DFT results

Calculations on an O atom (neighbours In at 2.08 Å (which has 4 O), In at 2.17 Å (5 O), In at 2.33 Å (6 O), In at 2.35 Å (5 O); 2.71 Å from the defect) at an O vacancy holding one H (charge +1; as H on metal; the missing O was bonded to 3 In and 1 Ga; nearest metals In at 2.0 Å, In at 2.2 Å, In at 2.3 Å, Ga at 2.8 Å and Zn at 3.2 Å) in amorphous In-Ga-Zn oxide (In:Ga:Zn = 3:1:2) with LAK ΔSCF on r2SCAN geometries (remark: not checked against measurements; a learned potential made the glass; without the cell's charged background, about 0.2 eV higher per unit of positive charge) yield a core-level O 1s binding-energy shift (relative to its element's mean in the defect-free film) of -0.02 eV. Calculations on Pd2 cluster on W(110) (energetically best arrangement flat on the substrate) with r2SCAN+rVV10 yield a shortest Pd-Pd distance within the cluster of 2.87 Å, a shortest distance to a surface W atom of 2.55 Å, a net Bader charge on the cluster of -1.03 e, a net Hirshfeld spin moment on the cluster of 0.0 μB and an adhesion energy against the free cluster frozen in this shape (positive if bound) of 9.07 eV. With B3LYP-D4/C-PCM with no outer waters, we obtain for [Y(SO4)(H2O)7]⁺ in aqueous solution (square antiprismatic, singlet, ligand bound by 1 sulfuryl O; ligand, in any protonation state: sulfate) a highest harmonic wavenumber of 3838 cm-1. Calculations on a full inhibitor layer of aniline (bound by aniline → C6H6N* + ½ H2) on bare Cu(100) slab (surface cell area 1.01 nm², 3.9 molecules nm⁻²) with optB88-vdW//r2SCAN+rVV10 (remark: r2SCAN+rVV10 missed its lab check on layers' densities and losses) yield a mean reaction energy per molecule of -0.66 eV and a reaction energy of putting back the most weakly held molecule of -0.87 eV. Calculations on C2H2 adsorbate on TaSi2(10-12), Si-terminated with detailed balance with unit sticking on RPBE//rev-vdW-DF2 (remark: the same calculation in rev-vdW-DF2 missed its lab check on binding energies) yield a log10 of the desorption rate constant in s⁻¹ (200 °C) of -3.1, a log10 of the desorption rate constant in s⁻¹ (300 °C) of 0.4 and a log10 of the desorption rate constant in s⁻¹ (400 °C) of 2.9. Calculations on an O atom (bonded to 2 In and 2 Zn; 3.64 Å from the defect) (the higher in coupling of 2 such) at an O vacancy holding one H (charge -1; as H on metal; the missing O was bonded to 1 In, 1 Ga and 1 Zn; nearest metals In at 1.7 Å, In at 2.0 Å, In at 2.3 Å, Zn at 2.3 Å and Zn at 3.7 Å) in amorphous In-Ga-Zn oxide (In:Ga:Zn = 5:1:6) with DFT (r2SCAN) (remark: such values missed their lab check; a learned potential made the glass; the structure isn't a minimum in HSE06; metals trap two of the electrons, and in HSE06 such forms are almost never as stable as charge +1) yield a quadrupole coupling C_Q of ¹⁷O of -3.23 MHz and a field-gradient asymmetry η of 0.47. With DFT-PBEsol, we obtain for polar orthorhombic (Pca21) HfO2 with Al on 6.25% of the cation sites and Ta on 6.25% of the cation sites (stress-free, one quasi-random Hf28Al2Ta2O64 cell) (remark: not checked against measurements) a mean optical permittivity of 5.13. Calculations on the gas-phase dissociative ionization e⁻ + Ir(Me-amd)2 → Ir(Me-amd) + Me-amd⁺ (rearranged) + 2 e⁻ (Me-amd: N,N'-dimethylacetamidinato) with ωB97M-V//ωB97X-D3(BJ) (remark: not checked against measurements) yield a thermochemical threshold energy at 0 K of 13.19 eV. Calculations on Ge-doped monoclinic ZrO2 (P21/c) with 6.25% of cation sites doped and uncompensated O vacancies on 1.56% of O sites (no applied stress, one SQS realization with cell contents Zr30Ge2O63) with DFT-PBEsol (remark: not checked against measurements) yield an energy relative to the polar Pca21 phase of -47.2 meV per formula unit. With DFT-PBEsol, we obtain for Ni2 cluster adsorbed on graphene (putative global minimum, unreacted with the surface) (remark: the same calculation in r2SCAN+rVV10 missed its lab check) a binding energy per atom against isolated adatoms (positive if bound) of 0.21 eV, an energy to detach one atom as an isolated adatom of 0.41 eV, an energy per atom relative to the bulk metal of 3.16 eV and a binding energy per atom against free atoms (positive if bound) of 2.30 eV. With r2SCAN+rVV10, we obtain for Sm-doped polar orthorhombic ZrO2 (Pca2₁) with Sm on 18.8% of cation sites and charge-compensating vacancies on 4.69% of O sites (no applied stress, one SQS realization with cell contents Zr26Sm6O61) (remark: not checked against measurements; the polar phase is strongly distorted) a lattice constant a of 5.270 Å, a lattice constant b of 5.160 Å and a lattice constant c of 5.185 Å. Calculations on wurtzite MgO with 1 Be for Mg in 16 formula units (stress-free, space group Pm) with r2SCAN+rVV10 (remark: not checked against measurements; the wurtzite cell's phonons weren't tested) yield a shortest lattice constant of 3.424 Å, a middle lattice constant of 3.432 Å, a longest lattice constant of 4.187 Å, a volume per formula unit of 21.29 Å³ and a largest displacement from an ideal site of 0.50 Å. Calculations on the etch step (*Si)GeCl3 + H2O(g) → *SiH + GeCl3(OH)(g) (H2O breaking the last Ge-Si back bond) on H-covered Si(111) with one adatom bound to each topmost Si (computational cell spanning 1.15 nm² in the surface plane) with transition-state theory on HSE06-D3(BJ)//r2SCAN+rVV10 (remark: r2SCAN+rVV10 missed its lab check on barriers) yield a log10 of the rate of crossing the barrier in s⁻¹ (from the gas at 1 Torr, per free site, 25 °C) of -35.1, a log10 of the rate of crossing the barrier in s⁻¹ (from the gas at 1 Torr, per free site, 250 °C) of -18.9, a log10 of the rate of crossing the barrier in s⁻¹ (from the gas at 1 Torr, per free site, 600 °C) of -10.1, a log10 of the rate constant of crossing the barrier in s⁻¹ (from the adsorbed state, 25 °C) of -29.6 and a log10 of the rate constant of crossing the barrier in s⁻¹ (from the adsorbed state, 250 °C) of -12.2. Calculations on a Fe-for-Ga substitution in beta-Ga2O3 (C2/m, monoclinic) (Ga site with 6 O ligands, mean bond length 2.00 Å, net spin moment 4 μB when the charge is +1 and 5 μB when it is 0) with DD-r2SCAN (remark: the spin is unsure; the host also self-traps holes; such values missed their lab check) yield a vertical photoionization energy (hole release from charge +1) of 2.06 eV. Calculations on the first transition state in the aqueous cleavage of the Ge-Ge bond of Ge(GeH3)(SiH3)(OH)-GeH3 (a cluster model of SiGe) by F⁻ (3 further explicit waters, etchant at 1 mol/L, direct path with no adduct; at this point: Ge-F forms and Ge-Ge breaks) with ωB97M-V/SMD//B3LYP-D4 (remark: the vibrations don't confirm a saddle) yield a Ge-Ge Wiberg bond order (bond to the leaving group) of 0.24, an intrinsic atomic orbital charge on the central Ge of 0.84 e, an intrinsic atomic orbital charge on the leaving Ge of -0.29 e and a Ge-F Wiberg bond order (forming bond) of 0.52. With hybrid DFT (HSE06), we obtain for regular gallium-oxygen bond near the interface of amorphous Al2O3 on amorphous In3GaZn2O8 (0.4 Å into the amorphous Al2O3 from interface 1, total charge 0, reaction: Ga-O + H2O → Ga-OH + H-O) (remark: one path at one site in one model; the end is hardly a minimum; the products have a lower arrangement; not checked against measurements) an energy of the final state relative to the neutral site alone and H2O in the gas of 0.89 eV. With r2SCAN+rVV10, we obtain for the reaction Si-O + H2O → Si-OH + H-O of one molecule with one Si-O bond in amorphous SiOCN (hydrogen content 11 at.%, cell composition Si40O40N18C10H14) (product of the attack on Si with 2 O and 2 C neighbours, at one 1.68 Å bond chosen for a low-lying transition state, the departing O joined to 2 Si at 133° to the bond) (remark: the glass is a bond-switching model; the attacked bond doesn't fully break) a Bader charge of the attacked Si of 3.01 e, a Bader charge of the leaving O of -1.50 e, a Bader charge of the molecule's O of -1.47 e and a Bader charge of the transferred H of 0.65 e. With hybrid DFT (HSE06), we obtain for a Zn-on-Ga antisite paired with a Zn-on-Ga antisite in InGaZnO4 (P2/m, monoclinic) (Ga and Zn ordered in rows, charge 0, spin 1, about C2h symmetry, nucleus: O with 1 Ga at 1.88 Å and 3 Zn at 1.95 to 2.20 Å, 2.8 Å from the atom with the most spin, mean of 4 alike) an isotropic ¹⁷O hyperfine coupling a of -1.95 MHz, an axial ¹⁷O hyperfine coupling b (A∥ = a + 2b) of -3.00 MHz, a quadrupole coupling eQVzz/h of ¹⁷O of 3.81 MHz, a field-gradient asymmetry η of 0.69, a net spin on the atom (in its Voronoi cell) of 0.030 electrons and a net s spin on the atom (in its PAW sphere) of 0.001 electrons. Calculations on Si3Ge (space group P-4m2) in which Al replaces 3.12% of the Ge atoms (3.8×10²⁰ cm⁻³) (atomically ordered alloy, neutral dopants on a regular lattice, r2SCAN cell of the dopant-free crystal, SOC off) with HSE06 on r2SCAN geometries (remark: not checked against measurements) yield a Fermi level below the valence band edge (undoped host with as many holes in rigid bands) of 0.180 eV and a density of states at the Fermi level (undoped host with as many holes in rigid bands) of 3.4e+21 per eV per cm³. Calculations on interstitial hydrogen at a coherent (112) twin boundary in Ta (Im-3m, cubic) (after in-plane rigid-body translation from the ideal configuration) with PBEsol on r2SCAN geometries (remark: not checked against measurements) yield a segregation energy (on the lowest site in the fault, negative if bound) of 0.030 eV and a segregation energy (on the lowest site near the fault, negative if bound) of 0.039 eV. Calculations on the gas-phase reaction SiH3(NEt2) + NH3 → SiH2(NH2)(NEt2) + H2 with PBE0-D3(BJ) yield a magnitude of the transition state's imaginary frequency of 1362 cm-1, a N-H distance in the transition state (breaking bond) of 1.220 Å, a Si-H distance in the transition state (breaking bond) of 1.873 Å, a H-H distance in the transition state (forming bond) of 1.122 Å and a Si-N distance in the transition state (forming bond) of 1.880 Å. Calculations on the dissociation of adsorbed SiI4 into adsorbed SiI3 and I on the Co/Si-terminated CoSi(100) surface with optB88-vdW//rev-vdW-DF2 (remark: not checked against measurements; an adsorbate has partly split) yield a reaction energy (each species adsorbed separately) of -0.09 eV. Calculations on a P-for-Si substitution paired with a C-for-Si substitution in α-quartz SiO2 (charge 0, spin 1/2, about C1 symmetry, nucleus: O with 1 C at 1.37 Å and 1 Si at 1.63 Å, 1.37 Å from the atom with the most spin) with r2SCAN on HSE06 geometries (remark: this charge is never the stable one) yield a quadrupole coupling eQVzz/h of ¹⁷O of -9.12 MHz and a net spin on the atom (in its Voronoi cell) of 0.094 electrons. With ωB97M-V/SMD//B3LYP-D4, we obtain for the first intermediate in the aqueous cleavage of the Y-O bond of Y(OH)2(H2O)-OSi(OH)3 (a cluster model of a silicate of Y) by HF with H3O⁺ (3 further explicit waters, etchant at 1 mol/L, its parts already together, a path on which the metal first binds the new group; at this point: with the bond whole and a new group other than water on the metal) a Y-O Wiberg bond order (bond to the leaving group) of 0.61, an intrinsic atomic orbital charge on the central Y of 1.46 e, an intrinsic atomic orbital charge on the leaving O of -1.00 e and a Y-F Wiberg bond order (new bond) of 0.51.